DFT results

[GLLB-SC] Pb₃Se₂Te (C2/m): calculated bandgap energy = 0.7 eV
[GGA-PBE] In₃N₂As (Imm2), +1% biaxial strain in the (001) plane: calculated bandgap energy = 0.0 eV
[GGA-PBE] ordered CoGe₀.₂₅Si₀.₇₅ (R3), -2.25% biaxial strain in the (0001) plane: calculated bandgap energy = 0.0 eV
[GW (G0W0 from PBE)] 2H-silicon carbide: calculated bandgap energy = 3.2 eV; vs lab value: band gap 3.3 eV (2H, indirect)
[HSE] V2MoO8, sheet, +1% uniaxial strain along a shortest lattice vector: calculated bandgap energy = 2.5 eV
[HSE] NiI2, sheet: calculated bandgap energy = 2.4 eV
[GGA-PBEsol] ordered CdS₀.₅Se₀.₅ (P4̄m2), +3% biaxial strain in the (001) plane: calculated bandgap energy = 0.6 eV
[HSE03] Si₃As₄ (P31c), -2.4% biaxial strain in the (0001) plane (remark: doubtful: the step to a band edge, which was taken from another method's bands, may not hold here): calculated bandgap energy = 0.6 eV
[r²SCAN] HfRu2IrO8 (Pmmm), +1.5% biaxial strain in the (100) plane: calculated bandgap energy = 0.0 eV
[r²SCAN] ordered Hg₀.₅Zn₀.₅Al₃ (P4/mmm), +2.4% biaxial strain in the (110) plane: calculated bandgap energy = 0.0 eV
[HSE] ordered Sc₀.₂₅Ga₀.₂₅Al₀.₅N (Pm): calculated bandgap energy = 4.4 eV
[r2SCAN+D3(BJ)] NbS2Cl2 (C2/m), -2.4% uniaxial strain along [100], other dimensions held: calculated bandgap energy = 1.7 eV; vs lab value: unstrained NbS2Cl2 (C2/m): band gap 1.89 eV (single crystal, 298 K, indirect, optical absorption)
[HSE06@PBE] W₂MoTe₆, sheet: calculated bandgap energy = 1.7 eV
[HSE] Ta3VSe8 (P3m1): calculated bandgap energy = 0.0 eV
[LDA (VWN)] 3R-molybdenum ditelluride: calculated bandgap energy = 0.7 eV; vs lab value: MoTe2 (phase not stated): band gap 1.0 eV (bulk)
[HSE06@PBE] LiH (Fm-3m), +3% uniaxial strain along [110], other dimensions held: calculated bandgap energy = 3.9 eV